Crystal & Space group & Functional & Reflectance (450 nm) [%] & Reflectance (550 nm) [%] & Reflectance (633 nm) [%] & Reflectance (650 nm) [%] \\
\hline
Ca3AgAl3Sn2 & P-62m & r2SCAN & 56 & 58 & 61 & 60 \\